Computed values

Calculations on two-layer pseudowollastonite (CaSiO$_3$) (-1% isotropic strain within the (001) plane) with evGW0@r2SCAN yield a computed bandgap energy of 7.62 eV.
With DD-r2SCANH, we obtain for cubic WMgSrBaO$_6$ (space group No. 216) a computed bandgap energy of 5.05 eV.
With HSE12s, we obtain for monoclinic InSrClBr$_2$ (space group No. 11) (+2.4% isotropic strain within the (001) plane) a computed bandgap energy of 3.68 eV.
With HSE06, we obtain for rhombohedral CdHg$_3$Se$_4$ (space group No. 160) (using the Hg$_3$ZnSe$_4$ cell parameters) a computed bandgap energy of 0.23 eV.